Simulation summary

- Ta5NbRh2 (P-4m2), Ti substituting for Nb, 1 in 4: r2SCAN+SOC DOS near EF (about ±0.4 eV) 0.607 states/eV per atom